formula & system & method & remark & minimum O(molecule)–Ru(surface) distance [Å] & maximum relative elongation of the molecule's Ru–O bonds on adsorption [%] & net QTAIM (Bader) charge of the adsorbed species [e] \\
\hline
bare Ru(0001) & RuO4 adsorbed, 1.01 nm² cell & r2SCAN+rVV10 & a lower, reacted state exists & 2.13 & 17 & -1.90 \\